DFT results

Q: What does HSE06 give for Sc4ZnPt7 (P1) (two dopants in close proximity) (remark: doubtful: it includes the strain energy of another functional's geometry)?
A: The interaction energy of the pair (negative for attraction) is 0.585 eV.

Task: estimate the HISS+SOC result for Ti_Mo (q = 0) (site 2 of 4) in a sheet of TiMo4S8Se2 (30-site supercell).
Answer: calculated widest gap near the Fermi level 0.888 eV and calculated gap between filled and empty levels 0.105 eV

Q: What does PBEsol give for the LaAu2ZnGa(100) surface (I-4m2) (4.3 Å slab)?
A: The work function is 4.08 eV.

Task: estimate the PET-OMat-S (machine-learned potential) result for Zn_Cu in Cs4Cu2SbBi (Amm2) (site fraction 1/8).
Answer: substitution energy -0.04 eV

Q: What does PBEsol give for the HgZn2S2Te(100) surface (Imm2) (8.0 Å slab)?
A: The electron affinity is 3.97 eV.

Task: estimate the r2SCAN+SOC result for Sn_Mg (next to 4 Mg and 12 Zn) in Mg3TiZn8 (P3m1) (site fraction 1/9) (remark: doubtful: it includes the strain energy of another functional's geometry).
Answer: substitution energy 0.80 eV

Q: What does PBEsol+DMFT give for PdAsO4 (I41md)?
A: The largest lasting moment of a d shell in the paramagnet is 0.462 μB and the largest instantaneous moment of a d shell is 1.209 μB.

Task: estimate the LDA result for the Sc2Ti2Ge2N(100) surface (I4/mmm) (4.0 Å slab).
Answer: calculated band gap 0.00 eV

Task: estimate the r²SCAN result for La3Ni2Si3 (Cmcm).
Answer: density of states within about 0.4 eV of the Fermi level 0.623 states/eV per atom

Task: estimate the HSE06 result for IrNi2Sb6 (P-31m).
Answer: density of states within about 0.2 eV of the Fermi level 0.235 states/eV per atom

Q: What does HISS give for the BaMnRhP2(100) surface (I-4m2) (3.9 Å slab)?
A: The magnetic moment is 0.87 μB per atom.

Task: estimate the PBEsol result for the Fe2Co(001) surface (Fmmm) (17.8 Å slab).
Answer: spin polarisation near the Fermi level -40.97 % and largest spin moment on one atom 2.632 μB

Q: What does PBEsol give for vanadium at the Nb position (14-fold site) in Ta3Nb4Fe (P4/mmm) (site fraction 1/16)?
A: The substitution energy is 0.22 eV.

Q: What does vdW-DF2 give for the Zr2Ni4InGa(10-10) surface (P-3m1) (7.2 Å slab)?
A: The work function is 4.23 eV.

Task: estimate the v2-sregTM result for the Bi2AsTe(10-10) surface (R-3m) (7.8 Å slab).
Answer: work function 4.39 eV

Task: estimate the PBEsol result for a (110) film of ZrO2 (about 7 Å thick, with S for the outermost O).
Answer: mean distance to the nearest neighbour 2.154 Å, height between the outermost atoms 7.236 Å and distance from a replaced site to the nearest atom of the rest of the film 2.452 Å

Task: estimate the rVV10 result for Vac_H (q = 0) (site 1 of 2) in Y2H2ClI3 (P3m1) (32-site supercell).
Answer: net spin moment of the cell 1 μB and largest spin moment on one atom 0.087 μB

Task: estimate the PBEsol result for Mn8Co (I4/mmm) (remark: not the ground state; doubtful).
Answer: volume 10.3 Å³ per atom

Task: estimate the HSE06 result for Mn2Ni3Si (P63/mmc).
Answer: density of states within about 0.4 eV of the Fermi level 0.321 states/eV per atom, spin polarisation near the Fermi level 4.13 % and largest spin moment on one atom 4.234 μB

Task: estimate the r²SCAN result for BaAg2BiAs (P4/nmm).
Answer: lattice constant a 4.743 Å and lattice constant c 11.70 Å

Q: What does PBEsol give for Ni_Ga in SrGaSi (P-6m2) (site fraction 1/8)?
A: The density of states within about 0.4 eV of the Fermi level is 0.384 states/eV per atom.

Q: What does LDA give for Vac_La (q = 0) in LaNiSiN (P4/nmm) (pure-element reservoirs, 32-atom supercell) (remark: doubtful: it includes the strain energy of another functional's geometry)?
A: The formation energy is 5.23 eV.

Q: What does optB86b-vdW give for Vac_Si (q = 0) (site 4 of 5) in HfCo2NiSi5 (P3m1) (pure-element reservoirs, 36-atom supercell) (remark: doubtful: it includes the strain energy of another functional's geometry)?
A: The formation energy is 2.48 eV.

Task: estimate the r²SCAN result for Fe_Pt in MnP-type platinum monosilicide (site fraction 1/16).
Answer: density of states within about 0.4 eV of the Fermi level 0.242 states/eV per atom